Simulation summary

Calculations on the rock-salt zirconium nitride(110) surface [Fm-3m, #225] (8.0 Å thick) with LDA yield an average distance from each atom to its closest neighbor of 2.166 Å, a slab thickness between the outermost nuclei of 6.225 Å and a shortest interatomic distance d_min of 2.138 Å.
With PBE, we obtain for a (010)-oriented slab of NbMo (~9 Å thick ({110} of the parent cubic lattice), outermost Mo replaced by Ta) an average distance from each atom to its closest neighbor of 2.779 Å, a thickness between the outermost atoms of 6.995 Å and a distance from a substituent to the closest unsubstituted atom of the slab of 2.779 Å.
With PBE, we obtain for the Mo2CoNi(110) surface [Pmmm, #47] (8.6 Å thick) an average distance from each atom to its closest neighbor of 2.543 Å, a slab thickness between the outermost nuclei of 6.393 Å and a shortest interatomic distance d_min of 2.502 Å.
With PBEsol, we obtain for the NbAl12(001) surface [Im-3, #204] (3.8 Å thick) an average distance from each atom to its closest neighbor of 2.697 Å, a slab thickness between the outermost nuclei of 2.723 Å and a shortest interatomic distance d_min of 2.677 Å.
Calculations on a (11-20) slab of SrSi2 (strontium disilicide) [R-3m, #166] (3.9 Å thick) with PBEsol yield an average distance from each atom to its closest neighbor of 2.529 Å, a slab thickness between the outermost nuclei of 2.271 Å and a shortest interatomic distance d_min of 2.253 Å.
Calculations on the NiAl2(100) surface [C2/m, #12] (6.3 Å thick) with PBEsol yield an average distance from each atom to its closest neighbor of 2.492 Å, a slab thickness between the outermost nuclei of 4.674 Å and a shortest interatomic distance d_min of 2.451 Å.
Calculations on a (10-10)-oriented slab of Ta2GaC (about 8 Å thick, orientation given in the ordered crystal's axes, with indium in place of the outermost gallium) with PBEsol yield an average distance from each atom to its closest neighbor of 2.308 Å, a thickness between the outermost atoms of 7.723 Å and a distance from a substituent to the closest unsubstituted atom of the slab of 3.010 Å.
Calculations on the Au2InGa2(0001) surface [P63/mmc, #194] (19.7 Å thick) with PBE yield an average distance from each atom to its closest neighbor of 2.677 Å, a slab thickness between the outermost nuclei of 17.59 Å and a shortest interatomic distance d_min of 2.588 Å.
With PBEsol, we obtain for the W2GeSi3(010) surface [Amm2, #38] (4.6 Å thick) an average distance from each atom to its closest neighbor of 2.551 Å, a slab thickness between the outermost nuclei of 3.083 Å and a shortest interatomic distance d_min of 2.525 Å.
Calculations on a (11-20) slab of ZnSnAs2 (zinc tin arsenide) [P3m1, #156] (6.3 Å thick) with PBE yield an average distance from each atom to its closest neighbor of 2.518 Å, a slab thickness between the outermost nuclei of 4.609 Å and a shortest interatomic distance d_min of 2.444 Å.
Calculations on the SrBiSbO6(11-20) surface [P312, #149] (5.4 Å thick) with PBEsol yield an average distance from each atom to its closest neighbor of 2.001 Å, a slab thickness between the outermost nuclei of 4.819 Å and a shortest interatomic distance d_min of 1.851 Å.
Calculations on a freestanding sheet of Zr3TaTe8 [P2/m, #10] (1L nanosheet) with PBE+D3(BJ) yield an average distance from each atom to its closest neighbor of 2.850 Å, a thickness between the outermost atoms of 3.714 Å, a unit-cell parameter a of 3.825 Å and a length of lattice vector b of 13.24 Å.